Computed values

## CuPt2NiAl4 in Pmmm, No. 47
r²SCAN+rVV10 results
remark: doubtful: it includes the strain energy of another functional's geometry
formation enthalpy: -0.74 eV per atom

## PtAu2 in P-3m1, No. 164
PET-OMat-S (machine-learned potential) results
formation enthalpy: 0.00 eV per atom

## NiCu6Zn in P4/mmm, No. 123, neutral V_Zn defect, 32-atom host supercell
HSE06 results
average DOS within approximately ±0.4 eV of the Fermi level: 0.262 states/eV per atom

## CoNi3Cu2, (0001)-oriented film, ≈12-Å-thick layer
PBEsol results
cell parameter a: 4.934 Å
avg. NN distance rNN: 2.446 Å
height difference Δz between the highest and lowest atoms: 10.18 Å